Calculated properties

Crystal & Case & Functional & Remark & Result \\
\hline
an isolated pair of neutral Ar and Xe atoms & lowest electronic state found, head-on collision, by centre-of-mass energy & scalar-relativistic r2SCAN & this method missed its lab check on noble gases' repulsion below 80 eV & distance of closest approach (at 1 eV) 2.714 Å; distance of closest approach (at 3 eV) 2.368 Å; distance of closest approach (at 10 eV) 1.959 Å; distance of closest approach (at 30 eV) 1.566 Å; distance of closest approach (at 100 eV) 1.185 Å; distance of closest approach (at 300 eV) 0.873 Å \\
neutral Sc atom interacting with a neutral Sb atom in vacuum & lowest electronic state found, head-on collision, by centre-of-mass energy & scalar-relativistic MP2 & not checked against measurements & distance of closest approach (at 1000 eV) 0.607 Å; distance of closest approach (at 3000 eV) 0.418 Å \\
an isolated pair of neutral Zn and In atoms & lowest electronic state found, head-on collision, by centre-of-mass energy & scalar-relativistic r2SCAN & not checked against measurements & distance of closest approach (at 1000 eV) 0.627 Å; distance of closest approach (at 3000 eV) 0.4535 Å \\
an isolated pair of neutral Lu and Pt atoms & lowest electronic state found, head-on collision, by centre-of-mass energy & scalar-relativistic MP2 & not checked against measurements; lacks spin-orbit coupling, which matters here; far from CCSD(T), as second order isn't enough & distance of closest approach (at 1 eV) 1.732 Å; distance of closest approach (at 3 eV) 1.689 Å; distance of closest approach (at 10 eV) 1.585 Å \\
an isolated pair of neutral Li and O atoms & lowest electronic state found, head-on collision, by centre-of-mass energy & scalar-relativistic MP2 & not checked against measurements & distance of closest approach (at 1 eV) 1.091 Å; distance of closest approach (at 3 eV) 1.027 Å; distance of closest approach (at 10 eV) 0.887 Å; distance of closest approach (at 30 eV) 0.674 Å; distance of closest approach (at 100 eV) 0.4308 Å; distance of closest approach (at 300 eV) 0.2825 Å \\
neutral Ar atom interacting with a neutral Zr atom in vacuum & lowest electronic state found, head-on collision, by centre-of-mass energy & scalar-relativistic CCSD(T) & not checked against measurements & distance of closest approach (at 1000 eV) 0.550 Å; distance of closest approach (at 3000 eV) 0.3765 Å \\
neutral Li atom interacting with a neutral Zr atom in vacuum & lowest electronic state found, head-on collision, by centre-of-mass energy & scalar-relativistic Hartree-Fock & not checked against measurements & distance of closest approach (at 1000 eV) 0.3112 Å; distance of closest approach (at 3000 eV) 0.1784 Å \\
neutral N atom interacting with a neutral Ir atom in vacuum & lowest electronic state found, head-on collision, by centre-of-mass energy & scalar-relativistic MP2 & not checked against measurements; lacks spin-orbit coupling, which matters here & distance of closest approach (at 10 eV) 1.154 Å; distance of closest approach (at 30 eV) 1.031 Å; distance of closest approach (at 100 eV) 0.847 Å \\
neutral Nb atom interacting with a neutral Lu atom in vacuum & lowest electronic state found, head-on collision, by centre-of-mass energy & scalar-relativistic ωB97M-V & not checked against measurements & distance of closest approach (at 1000 eV) 0.696 Å; distance of closest approach (at 3000 eV) 0.515 Å \\
neutral Ga atom interacting with a neutral Re atom in vacuum & lowest electronic state found, head-on collision, by centre-of-mass energy & scalar-relativistic MP2 & not checked against measurements; lacks spin-orbit coupling, which matters here & distance of closest approach (at 1 eV) 1.996 Å; distance of closest approach (at 3 eV) 1.842 Å; distance of closest approach (at 10 eV) 1.625 Å; distance of closest approach (at 100 eV) 1.121 Å \\
neutral Ca atom interacting with a neutral Kr atom in vacuum & lowest electronic state found, head-on collision, by centre-of-mass energy & scalar-relativistic LDA & not checked against measurements & distance of closest approach (at 1000 eV) 0.544 Å; distance of closest approach (at 3000 eV) 0.3749 Å \\
neutral Ne atom interacting with a neutral Ni atom in vacuum & lowest electronic state found, head-on collision, by centre-of-mass energy & scalar-relativistic CCSD(T) & not checked against measurements & distance of closest approach (at 3 eV) 1.526 Å; distance of closest approach (at 10 eV) 1.272 Å; distance of closest approach (at 30 eV) 1.060 Å; distance of closest approach (at 100 eV) 0.820 Å; distance of closest approach (at 300 eV) 0.599 Å; distance of closest approach (at 1000 eV) 0.4083 Å \\
neutral V atom interacting with a neutral Te atom in vacuum & lowest electronic state found, head-on collision, by centre-of-mass energy & scalar-relativistic ωB97M-V & not checked against measurements & distance of closest approach (at 1 eV) 1.900 Å; distance of closest approach (at 3 eV) 1.821 Å; distance of closest approach (at 10 eV) 1.649 Å; distance of closest approach (at 30 eV) 1.419 Å; distance of closest approach (at 100 eV) 1.132 Å; distance of closest approach (at 300 eV) 0.864 Å \\
neutral Na atom interacting with a neutral S atom in vacuum & lowest electronic state found, head-on collision, by centre-of-mass energy & scalar-relativistic LDA & not checked against measurements & distance of closest approach (at 1 eV) 1.694 Å; distance of closest approach (at 3 eV) 1.583 Å; distance of closest approach (at 10 eV) 1.357 Å; distance of closest approach (at 30 eV) 1.071 Å; distance of closest approach (at 100 eV) 0.794 Å; distance of closest approach (at 300 eV) 0.588 Å \\
neutral C atom interacting with a neutral Kr atom in vacuum & lowest electronic state found, head-on collision, by centre-of-mass energy & scalar-relativistic LDA & not checked against measurements & distance of closest approach (at 1000 eV) 0.3854 Å; distance of closest approach (at 3000 eV) 0.2375 Å \\
neutral N atom interacting with a neutral Te atom in vacuum & lowest electronic state found, head-on collision, by centre-of-mass energy & scalar-relativistic LDA & not checked against measurements & distance of closest approach (at 1 eV) 1.448 Å; distance of closest approach (at 3 eV) 1.403 Å; distance of closest approach (at 10 eV) 1.298 Å; distance of closest approach (at 30 eV) 1.139 Å; distance of closest approach (at 100 eV) 0.902 Å; distance of closest approach (at 300 eV) 0.668 Å \\
neutral Tl atom interacting with a neutral Pb atom in vacuum & lowest electronic state found, head-on collision, by centre-of-mass energy & scalar-relativistic PBE0 & not checked against measurements & distance of closest approach (at 300 eV) 1.081 Å; distance of closest approach (at 1000 eV) 0.819 Å; distance of closest approach (at 3000 eV) 0.611 Å \\
neutral Mg atom interacting with a neutral Te atom in vacuum & lowest electronic state found, head-on collision, by centre-of-mass energy & scalar-relativistic LDA & not checked against measurements & distance of closest approach (at 1 eV) 1.881 Å; distance of closest approach (at 3 eV) 1.779 Å; distance of closest approach (at 10 eV) 1.571 Å; distance of closest approach (at 30 eV) 1.303 Å; distance of closest approach (at 100 eV) 1.008 Å; distance of closest approach (at 300 eV) 0.774 Å \\
neutral Mg atom interacting with a neutral Cr atom in vacuum & lowest electronic state found, head-on collision, by centre-of-mass energy & scalar-relativistic CCSD(T) & not checked against measurements & distance of closest approach (at 1 eV) 2.101 Å; distance of closest approach (at 3 eV) 1.840 Å; distance of closest approach (at 10 eV) 1.484 Å; distance of closest approach (at 30 eV) 1.182 Å; distance of closest approach (at 100 eV) 0.897 Å; distance of closest approach (at 300 eV) 0.634 Å \\
neutral C atom interacting with a neutral Cs atom in vacuum & lowest electronic state found, head-on collision, by centre-of-mass energy & scalar-relativistic PBE0 & not checked against measurements & distance of closest approach (at 1 eV) 1.790 Å; distance of closest approach (at 3 eV) 1.641 Å; distance of closest approach (at 10 eV) 1.415 Å; distance of closest approach (at 30 eV) 1.185 Å; distance of closest approach (at 100 eV) 0.914 Å; distance of closest approach (at 300 eV) 0.661 Å \\
neutral Nb atom interacting with a neutral Xe atom in vacuum & lowest electronic state found, head-on collision, by centre-of-mass energy & scalar-relativistic ωB97M-V & not checked against measurements & distance of closest approach (at 1 eV) 2.412 Å; distance of closest approach (at 3 eV) 2.185 Å; distance of closest approach (at 10 eV) 1.892 Å; distance of closest approach (at 30 eV) 1.597 Å; distance of closest approach (at 100 eV) 1.272 Å; distance of closest approach (at 300 eV) 0.979 Å \\
neutral H atom interacting with a neutral Ga atom in vacuum & lowest electronic state found, head-on collision, by centre-of-mass energy & scalar-relativistic PBE0 & not checked against measurements & distance of closest approach (at 1000 eV) 0.1628 Å; distance of closest approach (at 3000 eV) 0.0828 Å \\
neutral Ca atom interacting with a neutral Zn atom in vacuum & lowest electronic state found, head-on collision, by centre-of-mass energy & scalar-relativistic ωB97M-V & not checked against measurements & distance of closest approach (at 1000 eV) 0.517 Å; distance of closest approach (at 3000 eV) 0.3482 Å \\
neutral Sr atom interacting with a neutral Lu atom in vacuum & lowest electronic state found, head-on collision, by centre-of-mass energy & scalar-relativistic Hartree-Fock & not checked against measurements & distance of closest approach (at 1000 eV) 0.687 Å; distance of closest approach (at 3000 eV) 0.508 Å \\
neutral Mg atom interacting with a neutral Y atom in vacuum & lowest electronic state found, head-on collision, by centre-of-mass energy & scalar-relativistic Hartree-Fock & not checked against measurements & distance of closest approach (at 1 eV) 2.489 Å; distance of closest approach (at 3 eV) 2.129 Å; distance of closest approach (at 10 eV) 1.698 Å; distance of closest approach (at 30 eV) 1.349 Å; distance of closest approach (at 100 eV) 1.001 Å; distance of closest approach (at 300 eV) 0.720 Å \\
neutral Rh atom interacting with a neutral Sb atom in vacuum & lowest electronic state found, head-on collision, by centre-of-mass energy & scalar-relativistic PBE0 & not checked against measurements & distance of closest approach (at 1 eV) 1.917 Å; distance of closest approach (at 3 eV) 1.838 Å; distance of closest approach (at 10 eV) 1.678 Å; distance of closest approach (at 30 eV) 1.479 Å; distance of closest approach (at 100 eV) 1.218 Å; distance of closest approach (at 300 eV) 0.965 Å \\
Cl–Cl pair (neutral atoms, isolated) & lowest electronic state found, head-on collision, by centre-of-mass energy & scalar-relativistic ωB97M-V & not checked against measurements & distance of closest approach (at 1 eV) 1.578 Å; distance of closest approach (at 3 eV) 1.511 Å; distance of closest approach (at 10 eV) 1.370 Å; distance of closest approach (at 30 eV) 1.186 Å; distance of closest approach (at 100 eV) 0.946 Å; distance of closest approach (at 300 eV) 0.683 Å \\
neutral Tc atom interacting with a neutral Bi atom in vacuum & lowest electronic state found, head-on collision, by centre-of-mass energy & scalar-relativistic ωB97M-V & not checked against measurements & distance of closest approach (at 300 eV) 1.005 Å; distance of closest approach (at 1000 eV) 0.752 Å; distance of closest approach (at 3000 eV) 0.550 Å \\
neutral Ti atom interacting with a neutral Co atom in vacuum & lowest electronic state found, head-on collision, by centre-of-mass energy & scalar-relativistic r2SCAN & not checked against measurements; r2SCAN's free Ti atom has a configuration that isn't the lowest in CCSD(T); r2SCAN's free Co atom has a configuration that isn't the lowest in CCSD(T) & distance of closest approach (at 1 eV) 1.414 Å; distance of closest approach (at 3 eV) 1.358 Å; distance of closest approach (at 10 eV) 1.244 Å; distance of closest approach (at 30 eV) 1.091 Å; distance of closest approach (at 100 eV) 0.883 Å \\
neutral Ni atom interacting with a neutral Bi atom in vacuum & lowest electronic state found, head-on collision, by centre-of-mass energy & scalar-relativistic PBE0 & not checked against measurements & distance of closest approach (at 1000 eV) 0.671 Å; distance of closest approach (at 3000 eV) 0.4929 Å \\
neutral Zr atom interacting with a neutral Au atom in vacuum & lowest electronic state found, head-on collision, by centre-of-mass energy & scalar-relativistic ωB97M-V & not checked against measurements & distance of closest approach (at 1 eV) 1.993 Å; distance of closest approach (at 3 eV) 1.892 Å; distance of closest approach (at 10 eV) 1.697 Å; distance of closest approach (at 30 eV) 1.467 Å; distance of closest approach (at 100 eV) 1.200 Å; distance of closest approach (at 300 eV) 0.965 Å \\
neutral Rb atom interacting with a neutral In atom in vacuum & lowest electronic state found, head-on collision, by centre-of-mass energy & scalar-relativistic MP2 & not checked against measurements & distance of closest approach (at 1 eV) 2.513 Å; distance of closest approach (at 3 eV) 2.221 Å; distance of closest approach (at 10 eV) 1.853 Å; distance of closest approach (at 30 eV) 1.524 Å; distance of closest approach (at 100 eV) 1.191 Å; distance of closest approach (at 300 eV) 0.929 Å \\